Simulation summary

CCHCHCHCHCC* + O* → CCHCHCCHCC* + OH* on Ru(10-15) was studied in harmonic transition-state theory on RPBE//rev-vdW-DF2 (remark: the barrier may be far too high, as the path may not begin at the reactant's lowest pose), where its log10(kf/s⁻¹) at 200 °C, per site at unit coverages equals -5.8, its log10(kf/s⁻¹) at 300 °C, per site at unit coverages equals -2.4, its log10(kf/s⁻¹) at 400 °C, per site at unit coverages equals 0.0 and its log10(k_rev/s⁻¹) at 300 °C, per site at unit coverages equals -0.9.
CH3NC(CH3)NCH* + O* → CH3NC(CH3)NC* + OH* on Ir(111) was studied in harmonic transition-state theory on optB88-vdW//rev-vdW-DF2 (remark: the same calculation in rev-vdW-DF2 missed its lab check on barriers), where its log10(kf/s⁻¹) at 200 °C, per site at unit coverages equals -1.1, its log10(kf/s⁻¹) at 300 °C, per site at unit coverages equals 1.4, its log10(kf/s⁻¹) at 400 °C, per site at unit coverages equals 3.2 and its log10(k_rev/s⁻¹) at 300 °C, per site at unit coverages equals 2.4.
Within harmonic transition-state theory on rev-vdW-DF2, the reaction CH3Cl* → CH3* + Cl* on Ni/Si-terminated NiSi(111) (remark: this method missed its lab check on barriers) is found to have a 200 °C forward rate constant, log10(k/s⁻¹) of 8.8, a 300 °C forward rate constant, log10(k/s⁻¹) of 9.5, a 400 °C forward rate constant, log10(k/s⁻¹) of 10.1, a log10(k_rev/s⁻¹) at 300 °C, per site at unit coverages of -11.6 and a log10 γ at 300 °C, γ = reaction probability per gas-surface collision of -2.1.
Zn(C2H5)2* dissociation into Zn(C2H5)* and C2H5* on Mo(110) was studied in harmonic transition-state theory on r2SCAN+rVV10//rev-vdW-DF2 (remark: the same calculation in rev-vdW-DF2 missed its lab check on barriers; the saddle has no imaginary mode on a rigid slab; it probably has a faster way to split), where its 200 °C forward rate constant, log10(k/s⁻¹) equals 11.8, its 300 °C forward rate constant, log10(k/s⁻¹) equals 12.0, its 400 °C forward rate constant, log10(k/s⁻¹) equals 12.1, its log10(k_rev/s⁻¹) at 300 °C, per site at unit coverages equals 4.7 and its log10 γ at 300 °C, γ = reaction probability per gas-surface collision equals 0.0.
Within harmonic transition-state theory on optB88-vdW//rev-vdW-DF2, the formation of CH2NH2* and H* from CH3NH2* on the Mo/N-terminated β-Mo2N(001) slab (remark: the same calculation in rev-vdW-DF2 missed its lab check on barriers) is found to have a 200 °C forward rate constant, log10(k/s⁻¹) of 3.9, a 300 °C forward rate constant, log10(k/s⁻¹) of 5.3, a 400 °C forward rate constant, log10(k/s⁻¹) of 6.3 and a log10 γ at 300 °C, γ = reaction probability per gas-surface collision of 0.0.
Within harmonic transition-state theory on RPBE//rev-vdW-DF2, the dissociation of adsorbed C2 into 2 C adatoms on Al/Co-terminated CoAl(110) (remark: the program warned about an electronic state; the saddle has no imaginary mode on a rigid slab; the surface itself rearranges) is found to have a 200 °C forward rate constant, log10(k/s⁻¹) of -3.1, a 300 °C forward rate constant, log10(k/s⁻¹) of -0.4 and a 400 °C forward rate constant, log10(k/s⁻¹) of 1.6.
the step NH3* + Br* → NH2* + HBr* on Al3Ti(110) with Al termination was studied in harmonic transition-state theory on RPBE//rev-vdW-DF2 (remark: a lower path, on which other bonds change too, may exist; a lower minimum lies just before the saddle), where its log10(kf/s⁻¹) at 200 °C, per site at unit coverages equals -2.4, its log10(kf/s⁻¹) at 300 °C, per site at unit coverages equals 0.1 and its log10(kf/s⁻¹) at 400 °C, per site at unit coverages equals 1.8.
adsorbed Al(CH3)2ClI + adsorbed Cu → adsorbed Al(CH3)ClI + adsorbed Cu(CH3) on Al-terminated θ-CuAl2(001) was studied in harmonic transition-state theory on RPBE//rev-vdW-DF2 (remark: the surface itself rearranges; the path may rise further; only an estimate, as no saddle converged), where its log10(kf/s⁻¹) at 200 °C, per site at unit coverages equals 7.6, its log10(kf/s⁻¹) at 300 °C, per site at unit coverages equals 8.4 and its log10(kf/s⁻¹) at 400 °C, per site at unit coverages equals 8.9.
the surface reaction CH2OH_ads → CH2_ads + OH_ads at the Co/Si-terminated (100) surface of CoSi was studied in harmonic transition-state theory on optB88-vdW//rev-vdW-DF2 (remark: the same calculation in rev-vdW-DF2 missed its lab check on barriers), where its 200 °C forward rate constant, log10(k/s⁻¹) equals 12.3, its 300 °C forward rate constant, log10(k/s⁻¹) equals 12.5, its 400 °C forward rate constant, log10(k/s⁻¹) equals 12.6 and its log10(k_rev/s⁻¹) at 300 °C, per site at unit coverages equals 3.1.
Within harmonic transition-state theory on optB88-vdW//rev-vdW-DF2, Al(CH3CH(CH3)O)Cl2* → Al(CH3CH(CH3)O)Cl* + Cl* on the Al-terminated γ-TiAl(110) surface (remark: the same calculation in rev-vdW-DF2 missed its lab check on barriers) is found to have a 200 °C forward rate constant, log10(k/s⁻¹) of 9.8, a 300 °C forward rate constant, log10(k/s⁻¹) of 10.3, a 400 °C forward rate constant, log10(k/s⁻¹) of 10.7, a log10(k_rev/s⁻¹) at 300 °C, per site at unit coverages of 12.5 and a log10 γ at 300 °C, γ = reaction probability per gas-surface collision of 0.0.
Within harmonic transition-state theory on RPBE//rev-vdW-DF2, *CH2CHCH → *CH2CHC + *H over Rh(111) is found to have a 200 °C forward rate constant, log10(k/s⁻¹) of 10.1, a 300 °C forward rate constant, log10(k/s⁻¹) of 10.6, a 400 °C forward rate constant, log10(k/s⁻¹) of 11.0 and a log10(k_rev/s⁻¹) at 300 °C, per site at unit coverages of 8.4.
the dissociation of adsorbed Si2H6 into 2 adsorbed SiH3 on Ru/Si-terminated CsCl-type RuSi(110) was studied in harmonic transition-state theory on optB88-vdW//rev-vdW-DF2 (remark: the same calculation in rev-vdW-DF2 missed its lab check on barriers; an adsorbate has partly split; it probably has a faster way to split), where its 200 °C forward rate constant, log10(k/s⁻¹) equals 4.7, its 300 °C forward rate constant, log10(k/s⁻¹) equals 6.3 and its 400 °C forward rate constant, log10(k/s⁻¹) equals 7.4.
the reaction Ni(EtCp)2* + H* → Ni(EtCp)* + EtCpH* on Al/Ni-terminated NiAl(110) (EtCpH: 1-ethylcyclopentadiene) was studied in harmonic transition-state theory on rev-vdW-DF2 (remark: this method missed its lab check on barriers; the path may rise further; only an estimate, as no saddle converged), where its log10(kf/s⁻¹) at 200 °C, per site at unit coverages equals 2.0, its log10(kf/s⁻¹) at 300 °C, per site at unit coverages equals 4.1, its log10(kf/s⁻¹) at 400 °C, per site at unit coverages equals 5.5 and its log10(k_rev/s⁻¹) at 300 °C, per site at unit coverages equals -7.7.
Within harmonic transition-state theory on r2SCAN+rVV10//rev-vdW-DF2, the reaction Ir(EtCp)* → Ir* + (EtCp)* on Al/Ir-terminated IrAl(110) (remark: the same calculation in rev-vdW-DF2 missed its lab check on barriers; the barrier may be too low, as DFT didn't follow the whole path; a much lower path may exist; DFT didn't follow the whole path) is found to have a 200 °C forward rate constant, log10(k/s⁻¹) of -11.7, a 300 °C forward rate constant, log10(k/s⁻¹) of -7.5, a 400 °C forward rate constant, log10(k/s⁻¹) of -4.6 and a log10(k_rev/s⁻¹) at 300 °C, per site at unit coverages of 3.2.
the reaction ScHCp2* + H* → ScCp2* + H2* on Al/Sc-terminated Al3Sc(111) was studied in harmonic transition-state theory on optB88-vdW//rev-vdW-DF2 (remark: the same calculation in rev-vdW-DF2 missed its lab check on barriers; only an estimate, as no saddle converged), where its log10(kf/s⁻¹) at 200 °C, per site at unit coverages equals -0.1, its log10(kf/s⁻¹) at 300 °C, per site at unit coverages equals 2.2, its log10(kf/s⁻¹) at 400 °C, per site at unit coverages equals 3.8 and its log10(k_rev/s⁻¹) at 300 °C, per site at unit coverages equals 6.6.
the reaction of adsorbed Ti(NH)I4 to give adsorbed Ti(HI)NI3 on a slab of TiN(100) terminated by N/Ti was studied in harmonic transition-state theory on RPBE//rev-vdW-DF2 (remark: a much lower path may exist; only an estimate, as no saddle converged), where its 200 °C forward rate constant, log10(k/s⁻¹) equals -30.4, its 300 °C forward rate constant, log10(k/s⁻¹) equals -22.7, its 400 °C forward rate constant, log10(k/s⁻¹) equals -17.4 and its 300 °C reverse rate constant, log10(k/s⁻¹) equals -14.0.
CH3CN_ads → CH2CN_ads + H_ads on silicon-terminated CoSi2(111) was studied in harmonic transition-state theory on rev-vdW-DF2 (remark: this method missed its lab check on barriers), where its 200 °C forward rate constant, log10(k/s⁻¹) equals -1.2, its 300 °C forward rate constant, log10(k/s⁻¹) equals 1.2, its 400 °C forward rate constant, log10(k/s⁻¹) equals 3.0, its log10(k_rev/s⁻¹) at 300 °C, per site at unit coverages equals 5.2 and its log10 γ at 300 °C, γ = reaction probability per gas-surface collision equals -5.5.
C2H4* dissociation to 2 CH2* on the Al termination of RuAl(100) was studied in harmonic transition-state theory on optB88-vdW//rev-vdW-DF2 (remark: the same calculation in rev-vdW-DF2 missed its lab check on barriers), where its 200 °C forward rate constant, log10(k/s⁻¹) equals -8.3, its 300 °C forward rate constant, log10(k/s⁻¹) equals -4.4, its 400 °C forward rate constant, log10(k/s⁻¹) equals -1.7, its log10(k_rev/s⁻¹) at 300 °C, per site at unit coverages equals 0.6 and its log10 γ at 300 °C, γ = reaction probability per gas-surface collision equals -12.3.
Within harmonic transition-state theory on rev-vdW-DF2, *C2H2 → *CHC + *H over Co(0001) (remark: this method missed its lab check on barriers) is found to have a 200 °C forward rate constant, log10(k/s⁻¹) of 4.7, a 300 °C forward rate constant, log10(k/s⁻¹) of 6.3, a 400 °C forward rate constant, log10(k/s⁻¹) of 7.4, a log10(k_rev/s⁻¹) at 300 °C, per site at unit coverages of 7.6 and a log10 γ at 300 °C, γ = reaction probability per gas-surface collision of 0.0.
Ta(NH3)F4* → Ta(NH2)F4* + H* on the N-terminated ε-TaN(10-11) surface was studied in harmonic transition-state theory on optB88-vdW//rev-vdW-DF2 (remark: the same calculation in rev-vdW-DF2 missed its lab check on barriers), where its 200 °C forward rate constant, log10(k/s⁻¹) equals 0.5, its 300 °C forward rate constant, log10(k/s⁻¹) equals 2.5, its 400 °C forward rate constant, log10(k/s⁻¹) equals 3.9 and its log10(k_rev/s⁻¹) at 300 °C, per site at unit coverages equals -7.0.
Within harmonic transition-state theory on r2SCAN+rVV10//rev-vdW-DF2, *Al(CH3)3Cl → *Al(CH3)3 + *Cl over Cu(111) (remark: the same calculation in rev-vdW-DF2 missed its lab check on barriers; only an estimate, as no saddle converged) is found to have a 200 °C forward rate constant, log10(k/s⁻¹) of 10.3, a 300 °C forward rate constant, log10(k/s⁻¹) of 10.7, a 400 °C forward rate constant, log10(k/s⁻¹) of 11.0 and a log10(k_rev/s⁻¹) at 300 °C, per site at unit coverages of 8.0.
Within harmonic transition-state theory on RPBE//rev-vdW-DF2, the reaction SiF2* → SiF* + F* on Si/Ti-terminated Ti5Si3(0001) (remark: the program warned about an electronic state; its magnetic state may differ from rev-vdW-DF2's; the barrier may be too low, as DFT didn't follow the whole path) is found to have a 200 °C forward rate constant, log10(k/s⁻¹) of 9.5, a 300 °C forward rate constant, log10(k/s⁻¹) of 10.2 and a 400 °C forward rate constant, log10(k/s⁻¹) of 10.7.
Within harmonic transition-state theory on rev-vdW-DF2, HCO* → CO* + H* on the Sc/Si-terminated ScSi(010) surface (lattice constants c < a < b) (remark: this method missed its lab check on barriers; the program warned about an electronic state) is found to have a 200 °C forward rate constant, log10(k/s⁻¹) of 7.5, a 300 °C forward rate constant, log10(k/s⁻¹) of 8.6, a 400 °C forward rate constant, log10(k/s⁻¹) of 9.4 and a log10(k_rev/s⁻¹) at 300 °C, per site at unit coverages of 7.6.
Within harmonic transition-state theory on optB88-vdW//rev-vdW-DF2, the reaction CH3CHO* → CH3CO* + H* on Al/Rh-terminated RhAl(110) (remark: the same calculation in rev-vdW-DF2 missed its lab check on barriers) is found to have a 200 °C forward rate constant, log10(k/s⁻¹) of 9.7, a 300 °C forward rate constant, log10(k/s⁻¹) of 10.3, a 400 °C forward rate constant, log10(k/s⁻¹) of 10.8, a log10(k_rev/s⁻¹) at 300 °C, per site at unit coverages of 4.8 and a log10 γ at 300 °C, γ = reaction probability per gas-surface collision of 0.0.